1. α-cristobalite SiO2(101) with 4.9 single silanols per nm², band of the bend of OH bonded to Si (one mode per cell) at the reacting site after the step O-HfCl3* + H2O → O-HfCl2(OH)* + HCl (earlier: HfCl4 binds at O-H and loses Cl as HCl), 1.6 nm² cell: r²SCAN+rVV10 (remark: not checked against measurements; the product may have lower forms) infrared band strength per cell for out-of-plane polarisation 82 km/mol
2. Si(110) with adsorbed H covering the rest of the surface, band of the wag of AsH2 bonded to Ge (mixed with the bend of GeH bonded to Ge and two Si; rock of AsH2 bonded to Ge; one mode per cell) at the reacting site after the step AsH3(g) → AsH2* + H* (at two bonded surface atoms (bare Ge and bare Ge)), cell area 1.3 nm²: r²SCAN+rVV10 (remark: not checked against measurements; the product may have lower forms) infrared band strength per cell for out-of-plane polarisation 0.9 km/mol
3. β-phase Si3N4 (0001) surface with areal densities of 6.0 NH2/nm² and 6.0 NH/nm², band of the wag of NH2 bonded to Si (mixed with the Si-N stretch of NH2 bonded to Hf and Si; one mode per cell) at the reacting site after the step N-H* + N-Hf(NH2)3* → (N)2Hf(NH2)2* + NH3 (earlier: HfCl4 binds at N-H and loses Cl as HCl, then NH3 replaces the grafted group's Cl with NH2, releasing HCl (three times)), cell area 1.5 nm²: r²SCAN+rVV10 (remark: not checked against measurements; the product may have lower forms) infrared band strength per cell for out-of-plane polarisation 14 km/mol
4. amorphous InGaZnO4 with 6.9 OH/nm², band of the bend of OH bonded to two Zn (the lower in wavenumber of 2 such; one mode per cell) at the reacting site after the step O-H* + SiH3(NiPr2) → O-SiH3* + HNiPr2, cell area 1.2 nm²: PBEsol (remark: not checked against measurements; one small patch, and a learned potential made the glass; the product may have lower forms; less sure, as it couples to atoms that were held; rough, from few k-points) infrared band strength per cell, summed over the two in-plane axes 160 km/mol